Crystal	Case	Method	Remark	Fraction of electrons undergoing interband reflection
clean and atomically smooth fcc Ir(211) surface	primitive in-plane cell	DFT-r2SCAN	not checked against measurements	0.36
Si-terminated fluorite CoSi2(111) with an ordered adlayer of one O atom per primitive surface cell	surface termination: first layer 0.77 Å above second layer ((Co)), primitive in-plane cell	DFT-r2SCAN	not checked against measurements; the layer's order was imposed; the layer has no moiré or disorder to scatter from	0.43